Calculated properties

compound, system, functional, remark, "log10 of the rate constant in cm³ molecule⁻¹ s⁻¹ (100 °C, high-pressure limit)", "log10 of the rate constant in cm³ molecule⁻¹ s⁻¹ (200 °C, high-pressure limit)", "log10 of the rate constant in cm³ molecule⁻¹ s⁻¹ (300 °C, high-pressure limit)", "log10 of the rate constant in cm³ molecule⁻¹ s⁻¹ (400 °C, high-pressure limit)"
the gas-phase abstraction CrO2Cl2 + H → CrO2Cl + HCl, -, transition-state theory with Eckart tunneling on PW6B95-D3(BJ)//ωB97X-D3(BJ), not checked against measurements, -11.3, -11.1, -10.9, -10.7
the gas-phase ligand exchange MoF5 + Si2H6 → MoHF4 + SiH3SiH2F, -, transition-state theory with Eckart tunneling on PBE0-D3(BJ)//ωB97X-D3(BJ) (ωB97X-V for some structures), not checked against measurements, -20.8, -19.5, -18.6, -17.9
exchange reaction TiF4(g) + SiH(CH3)3(g) → TiHF3(g) + SiF(CH3)3(g), -, transition-state theory with Eckart tunneling on r2SCAN-D4//ωB97X-D3(BJ), not checked against measurements, -26.1, -23.5, -21.9, -20.7
gas-phase ligand exchange Cu(acac)2 + SiH2Cl2 → Cu(acac)Cl + SiH2ClOC(CH3)(CHC(CH3)(O)), acac: acetylacetonate, transition-state theory with Eckart tunneling on PBE0-D3(BJ)//ωB97X-D3(BJ), not checked against measurements, -23.6, -22.0, -20.9, -20.2
gas-phase oxidative addition Ir(hfac)(CO)2 + H2 → IrH2(hfac)(CO)2, hfac: hexafluoroacetylacetonate, transition-state theory with Eckart tunneling on ωB97M-V//ωB97X-D3(BJ), this method missed its lab check on rates; may be far slower at low pressure, -23.9, -21.3, -19.6, -18.4
the gas-phase reaction RuCp2 + Si(NH2)4 → Ru(NH2)Cp + Si(NH2)3(cyclo[CHCHCHCHCH]), second reactant: a molecular model of an amino group; surface modeled: silicon nitride, transition-state theory with Eckart tunneling on PW6B95-D3(BJ)//ωB97X-D3(BJ), "not checked against measurements; another of the model's groups binds in the highest saddle, which may lie too low", -55.0, -46.2, -40.6, -36.7
gas-phase oxidative addition Rh(C2H4)(acac) + NH3 → RhH(C2H4)(acac)(NH2), acac: acetylacetonate, transition-state theory with Eckart tunneling on ωB97M-V//ωB97X-D3(BJ), this method missed its lab check on rates; may be far slower at low pressure; the pair may be trapped as a complex, -15.7, -15.3, -14.9, -14.7
gas-phase proton-transfer reaction NbBr5 + N2H4 → Nb(NH2NH)Br4 + HBr, -, transition-state theory with Eckart tunneling on PW6B95-D3(BJ)//ωB97X-D3(BJ), "the same calculation in ωB97M-V missed its lab check on rates; overstated, as the saddle lies below the reactants", -11.4, -12.3, -12.9, -13.3
gas-phase reaction Al(CH3)3 + Si(OOH)(OSiH3)3 → Al(OOSi(OSiH3)3)(CH3)2 + CH4, second reactant: a molecular model of a hydroperoxide; surface modeled: silica, transition-state theory with Eckart tunneling on PW6B95-D3(BJ)//ωB97X-D3(BJ), "not checked against measurements; another of the model's groups binds in the highest saddle, which may lie too low; overstated, as the saddle lies below the reactants", -11.1, -12.2, -12.9, -13.4
gas-phase proton-transfer reaction SiH3N(CH3)2 + CH3OH → SiH3OCH3 + HN(CH3)2, -, transition-state theory with Eckart tunneling on PW6B95-D3(BJ)//ωB97X-D3(BJ), the same calculation in ωB97M-V missed its lab check on rates, -22.7, -21.1, -20.0, -19.1
gas-phase reaction between WOF4 and SiCl2 yielding the insertion product WO(SiCl2F)F3, -, transition-state theory with Eckart tunneling on PW6B95-D3(BJ)//ωB97X-D3(BJ), "the same calculation in ωB97M-V missed its lab check on rates; overstated, as the saddle lies below the reactants; may be far slower at low pressure", -12.8, -13.2, -13.4, -13.6
gas-phase reaction Si(CH3)3(NHSi(CH3)3) + SiH3OH → Si(CH3)3(OSiH3) + Si(CH3)3(NH2), "second reactant: a molecular model of a lone silanol, in its smallest model; surface modeled: silica", transition-state theory with Eckart tunneling on PBE0-D3(BJ)//ωB97X-D3(BJ), not checked against measurements, -25.9, -23.7, -22.3, -21.3
the gas-phase ligand exchange MoOF4 + AlH(CH3)2 → MoH(O)F3 + Al(CH3)2F, -, transition-state theory with Eckart tunneling on CCSD(T)//ωB97X-D3(BJ) (ωB97X-V for some structures), "not checked against measurements; in ωB97M-V at 300 °C it's limited by collisions, so only an upper bound; overstated, as the saddle lies below the reactants; its basis overbinds saddles with such heavy atoms, so the barrier is probably too low", -9.5, -9.4, -9.4, -9.4
the gas-phase reaction Al(CH3)3 + Si(OH)2(OSiH3)2 → Al(OSi(OH)(OSiH3)2)(CH3)2 + CH4, second reactant: a molecular model of a geminal silanol; surface modeled: silica, transition-state theory with Eckart tunneling on r2SCAN-D4//ωB97X-D3(BJ), "not checked against measurements; overstated, as the saddle lies below the reactants", -10.1, -11.1, -11.8, -12.3
gas-phase abstraction reaction of H atoms with AlH(CH3)2 to give AlH(CH2)(CH3) and H2, -, transition-state theory with Eckart tunneling on ωB97M-V//ωB97X-D3(BJ), -, -14.6, -13.8, -13.2, -12.7
the gas-phase protolysis Ir(acac)(CO)2 + HN(CH3)2 → Ir(N(CH3)2)(CO)2 + Hacac, "Hacac: acetylacetone (enol), acac: acetylacetonate", transition-state theory with Eckart tunneling on r2SCAN-D4//ωB97X-D3(BJ), the same calculation in ωB97M-V missed its lab check on rates; a lower saddle may exist, -26.3, -23.9, -22.2, -21.1